DFT results

Ge3SeS5 [R3], on the lattice of Pt3SeS5 by HSE06+D3(BJ) (remark: doubtful: it relaxed to a cell whose proportions differ from the given one's by over 8%) → calculated band gap E_g 0.00 eV
Tl3Sr2BaS3Cl3 [No. 8], -1% biaxial strain in the (001) plane by DFT-r2SCAN → calculated band gap E_g 3.16 eV
ZnCdMgS3 [No. 156] by HSEsol → calculated band gap E_g 2.71 eV
Rb4HClBr2 [P2/m], -1% uniaxial strain along [001] by r2SCAN+D4 → calculated band gap E_g 4.07 eV